DFT-PBE predicts that W₂NiBP₂ (space group C2/m) has a magnetic moment of 0.00 μB/atom.
DFT-PBE predicts that MnPtNi₂ (space group P2/m) has a magnetic moment of 1.29 μB/atom.
DFT (LDA) gives Co8Si3Ge (space group Pm) (spins alternating (010) planes) a magnetic moment of 0.00 μB/atom.
DFT (LDA) predicts that CaMnAsBi (space group I4/mmm) (+1.5% biaxial strain in the (001) plane) has a magnetic moment of 0.00 μB/atom.
DFT (LDA) gives TaRuAlCo (space group Pmmm) (on the lattice of TaRuIrCo) a magnetic moment of 0.00 μB/atom.
DFT-r2SCAN predicts that FePtGe₂ (space group P2₁) has a magnetic moment of 0.00 μB/atom.
revPBE gives FeMoPPb (space group Pm) a magnetic moment of 0.24 μB/atom.
DFT-PBEsol predicts that RbFeCl₃ (space group P6₃/mmc) (+2% biaxial strain in the (0001) plane) has a magnetic moment of 0.80 μB/atom.